DFT results

## the reaction IrO(acac)* → Ir(acac)* + O* on Ir(100), acac: acetylacetonate
rev-vdW-DF2 results
breaking Ir-O bond distance at the TS: 2.63 Å
modulus of the imaginary harmonic frequency of the transition structure on a rigid slab: 153 cm^-1
net atomic Bader charges summed over the adsorbate in the transition state: -1.16 e
ZPE(TS) − ZPE(reactant state): -0.03 eV